Computed values

Rh2PtIn [I4/mmm] was studied in r²SCAN, where its phonon resistivity ρph perpendicular to c at T = 300 K equals 55.33 micro-ohm cm, its ρc (phonon-limited, 300 K) equals 66.91 micro-ohm cm, its EPC constant λ equals 0.885 and its electron mean free path (EMFP) at 300 K equals 2.412 nm.

Experiment gives unstrained ZnS (zincblende, F-43m) a band gap of 3.66 eV (300 K, direct). zincblende zinc sulfide (under uniaxial strain of +2% in the [110] direction) was studied in HSE, where its calculated lowest direct bandgap equals 3.302 eV.

When MgSeO4 (phase not stated) is measured, the formation enthalpy is -968.51 kJ/mol (298 K). Within GGA-PBEsol, magnesium selenate [Cmcm] is found to have an E_form of -1.51 eV/atom.

Within LDA, ordered Cd0.6Zn0.4Se0.2Te0.8 [R3m] (remark: doubtful: the gap is so narrow that the bands may be inverted) is found to have an electron band mass of 0.04 m₀.

Cd2Hg2STe3 [P3m1] was studied in AM05 (remark: doubtful: it includes the strain energy of another functional's geometry), where its E_form equals -0.25 eV/atom.

Within GGA-PBEsol, SrNiRuGe2 [I-4m2] (+1.5% isotropic strain within the (001) plane) (remark: without LO-TO splitting) is found to have a highest-frequency Γ mode without LO–TO splitting of 276 cm^-1.

La2PtPdP2 [P-6m2] was studied in r²SCAN, where its bulk resistivity × MFP, c direction equals 93.15 10⁻¹⁶ Ω m².

In the lab, NbRh3 (Pm-3m) shows a = 3.865 Å (L1_2). Within r²SCAN, L12 NbRh3 is found to have a lattice constant a of 3.866 Å, a theoretical density of 11.54 g/cm³, a mean distance to the closest neighbouring atom of 2.734 Å, a minimum distance from Rh to its nearest neighbors of 2.734 Å and a first-shell Rh bond distance (max.) of 2.734 Å.

Within r²SCAN, TiNbMoCu [F-43m] (-1% isotropic strain within the (001) plane) is found to have a theoretical density of 8.079 g/cm³, a mean distance to the closest neighbouring atom of 2.717 Å, a minimum distance from Nb to its nearest neighbors of 2.717 Å, a first-shell Nb bond distance (max.) of 2.717 Å and a perpendicular strain ε⊥ along the (001) normal of 1.424 %.

BeZnCdTe3 [Cc] was studied in GGA-PBEsol, where its static dielectric constant κ equals 11.0.

Cs2PbF6 [P-3m1] (at 4.5 GPa) was studied in PET-MAD-S 1.6 (machine-learned potential), where its volume per atom equals 17.5 Å³/atom.

RhRuAl2 [Fm-3m] was studied in LDA, where its C44 equals 130.6 GPa, its ν_VRH equals 0.258, its speed of sound (longitudinal, polycrystalline) equals 6.999 km s⁻¹, its aggregate shear-wave velocity VS equals 3.997 km s⁻¹ and its Debye temperature from elastic constants equals 564.5 K.